HfNb2MoC4 (space group C2/m) | r²SCAN+SOC | density of states N(E) averaged over approximately E_F ± 0.2 eV 0.405 states/eV per atom
Ir2InO6 (space group P-31m) | HSE06 (remark: doubtful: the cell's symmetry or starting geometry may have kept it from a lower structure) | density of states N(E) averaged over approximately E_F ± 0.2 eV 0.213 states/eV per atom | spin polarization around the Fermi energy -100 % | highest spin magnetic moment among all atomic sites 0.766 μB
hexagonal C40 TiSi₂, (0001) facet, 8.7 Å thick film | HSE06 | density of states N(E) averaged over approximately E_F ± 0.2 eV 0.319 states/eV per atom
MgZn2 (space group C2/c), (001) surface, 9.6 Å film | r2SCAN | density of states N(E) averaged over approximately E_F ± 0.2 eV 0.267 states/eV per atom
YScPd₂Ga₂ (space group P-3m1) | r2SCAN | density of states N(E) averaged over approximately E_F ± 0.2 eV 0.532 states/eV per atom
Nb₂B₃ (space group Cmcm), (001) facet, 9.3 Å thick film | r²SCAN+SOC | density of states N(E) averaged over approximately E_F ± 0.2 eV 0.285 states/eV per atom
TiVSn (space group I4/mmm), (001) facet, 7.1 Å thick film | PBEsol | density of states N(E) averaged over approximately E_F ± 0.2 eV 0.820 states/eV per atom
Co₄PdAl₅ (space group P4/mmm) | HISS | density of states N(E) averaged over approximately E_F ± 0.2 eV 0.106 states/eV per atom
Zr₄NiS₈ (space group C2/m), (100) facet, 8.4 Å thick film | HSE06 | density of states N(E) averaged over approximately E_F ± 0.2 eV 0.215 states/eV per atom
Ni₅Si (space group P-62m), (10-10) facet, 7.3 Å thick film | PBEsol | density of states N(E) averaged over approximately E_F ± 0.2 eV 1.833 states/eV per atom
Zr2AsN (space group P4/mmm), (110) surface, 5.0 Å film | rev-vdW-DF2 | density of states N(E) averaged over approximately E_F ± 0.2 eV 0.513 states/eV per atom
Zr₃Pd₂In (space group P4/mmm), (110) facet, 8.9 Å thick film | HSE06 | density of states N(E) averaged over approximately E_F ± 0.2 eV 0.806 states/eV per atom
FePt₂Ni, (100) thin film, ca. 9 Å thick, outermost iron exchanged for manganese | HSE06 | density of states N(E) averaged over approximately E_F ± 0.2 eV 0.310 states/eV per atom | spin polarization around the Fermi energy -18.11 % | highest spin magnetic moment among all atomic sites 4.414 μB
CoCu₄Al₅ (space group C2/m) | PBEsol | density of states N(E) averaged over approximately E_F ± 0.2 eV 0.328 states/eV per atom
ordered Rb₀.₅K₀.₅N₂ (space group C2/m), (010) facet, 8.9 Å thick film | PBEsol | density of states N(E) averaged over approximately E_F ± 0.2 eV 0.716 states/eV per atom
VMnRuCo (space group F-43m) | PBEsol | density of states N(E) averaged over approximately E_F ± 0.2 eV 0.660 states/eV per atom | ⟨v_F⟩ 2.682 10⁵ m/s | spin polarization around the Fermi energy 46.32 % | isotropic shear modulus μ (Hill approximation) 90.95 GPa | Young's modulus (Voigt–Reuss–Hill average) 241.2 GPa | single-crystal elastic constant C11 311.1 GPa